Calculated properties

Formula; Symmetry; Method; Result
Li2PbCl4; I-42d; r²SCAN; "dNN(Li–Cl) 2.38 angstrom; dNN(Pb–Cl) 2.89 angstrom"
Ce3AmV4O16; P-4m2; r²SCAN+U; "dNN(V–O) 1.71 angstrom; dNN(Am–O) 2.42 angstrom; dNN(Ce–O) 2.42 angstrom"
LiMgPdSn-type MnFeCoSi; -; r²SCAN; "dNN(Fe–Co) 2.44 angstrom; dNN(Mn–Fe) 2.44 angstrom; dNN(Mn–Si) 2.44 angstrom"
Nb2Mo2C3; C2/m; r²SCAN; "dNN(Mo–C) 2.10 angstrom; dNN(Nb–C) 2.17 angstrom"